DFT results

a free-standing (101) film of 2 cation layers cut from tetragonal (P42/nmc) Hf0.5Zr0.5O2, indexed on a 3.6 × 3.6 × 5.2 Å cell, Hf and Zr in alternate planes, with 4 × (O replaced by 2 F) on each face per 45 Å² cell / r2SCAN+rVV10 (remark: not checked against measurements; the film left that phase as it relaxed, and what it became depends on the search) / average bond length of fluorine bonded to 3 cations within the film 2.27 angstrom / film-interior average Bader charge of fluorine bonded to 3 cations -0.79 e
a free-standing (001) film of 8 cation layers cut from tetragonal (P42/nmc) HfO2, indexed on a 3.6 × 3.6 × 5.2 Å cell, with 2 × (O replaced by 2 F) on each face per 25 Å² cell / r2SCAN+rVV10 (remark: not checked against measurements; it may have no barrier to the lower form; only metastable) / average bond length of fluorine bonded to 3 cations within the film 2.23 angstrom / film-interior average Bader charge of fluorine bonded to 3 cations -0.80 e